First-principles data

α-cristobalite SiO2(101) surface with 4.9 single silanol groups/nm², reaction O-GeH3* + NH3 → O-GeH2(NH2)* + H2 (co-reactant's ligand exchange; following O-H* + Ge2H6 → O-GeH3* + GeH4; the grafted Ge is bonded to one O of the surface; GeH3 = germyl), simulation cell of area 1.63 nm²
functional: RPBE//r²SCAN+rVV10
remark: not checked against measurements
binding energy of the reactant to the surface (negative if bound): -0.35 eV
energy of the separated products relative to the separated reactants: -0.09 eV
ΔE (separated reactants → adsorbed products, before desorption): -0.09 eV
desorption energy E_des of the gaseous product: 0.01 eV

Si(110) with a monolayer of H (one on each outermost Si atom), etch step (*Si)(*SiH)2Si(OCH3) + HCl(g) → (*Si)(*SiH)SiCl(OCH3) + *SiH2 (HCl breaking the Si-Si chain bond), in-plane cell area of 1.25 nm²
functional: r²SCAN+rVV10
remark: not checked against measurements
adsorption energy ΔE_ads of the unreacted species (more negative = more strongly bound): -0.24 eV
reaction energy ΔEr (product relative to isolated reactants): 0.24 eV

(0001)-oriented β-Si3N4 capped with F and NH at respective areal densities of 6.0 and 6.0 per nm², etch step (*N)SiF3 + H2O(g) → *NH + SiF3(OH)(g) (H2O breaking the last Si-N back bond; once the site has reacted with 2 HF), in-plane cell area of 1.50 nm²
functional: HSE06-D3(BJ)//r²SCAN+rVV10
remark: not checked against measurements
adsorption energy ΔE_ads of the unreacted species (more negative = more strongly bound): -0.44 eV
energy of the separated products relative to the separated reactants: -0.41 eV
energy of the adsorbed products relative to the separated reactants: -0.71 eV
desorption energy of the gas-phase product: 0.30 eV

Ge(110), with one H on each top Ge atom, etch step (*Ge)(*GeH)2Ge• + HCl(g) → (*Ge)(*GeH)2GeCl + H(g) (the dangling bond taking Cl from HCl), 1.36 nm² cell
functional: HSE06-D3(BJ)//r²SCAN+rVV10
remark: not checked against measurements
adsorption energy E_ads prior to reaction, with negative values for exothermic adsorption: -0.26 eV
net reaction energy including product desorption, relative to the separated reactants: 0.67 eV